First-principles data

Ag3In(AsO4)2 (C2/m), electron carriers
functional: HSE06 + SOC
thermopower at 900 K for a doping level of 1e+18 cm⁻³: -489 μV K⁻¹
thermopower at 900 K for a doping level of 1e+19 cm⁻³: -294 μV K⁻¹
thermopower at 900 K for a doping level of 1e+20 cm⁻³: -121 μV K⁻¹

KZnBr3·2H2O (P2_1/c)
functional: r2SCAN
Froehlich coupling parameter of the electron polaron: 3.34
electron-polaron binding energy Eb: 94 meV
effective mass of the electron polaron: 0.82 m_e
hole–LO-phonon Fröhlich coupling αh: 9.28
averaged LO-phonon energy ELO: 27 meV